Crystal; System; Method; Remark; Result
rock salt AlN with Gd on 25% of the cation sites; stress-free, one quasi-random Al36Gd12N48 cell; r2SCAN; not checked against measurements; lattice parameter a 4.397 Å
polar orthorhombic (Pca21) Hf0.5Zr0.5O2 with Ti on 12.5% of the cation sites; (111) film at 0% biaxial strain, one quasi-random Hf14Zr14Ti4O64 cell; PBEsol; not checked against measurements; "lattice parameter a 5.230 Å; b-axis length 4.986 Å; c 5.029 Å"
perovskite compound BaTiO3; (110) film, -2% biaxial epitaxial strain, Amm2, apc ≤ bpc; r2SCAN+rVV10; not checked against measurements; "lattice parameter a 3.992 Å; cell length b 3.992 Å; lattice constant c 3.926 Å; V_cell/Z 62.53 Å3; average cation–anion–cation bond angle between linked octahedra 173.2 degrees; maximum deviation of the cell angles from 90° 1.9 degrees"
polar orthorhombic (space group No. 29) ZrO2 with Si on 6.25% of cation sites and uncompensated V_O on 1.56% of the O sublattice; cell and ions relaxed to zero stress, single Zr30Si2O63 SQS cell; PBEsol; not checked against measurements; "lattice parameter a 5.269 Å; b-axis length 5.034 Å; c 5.036 Å"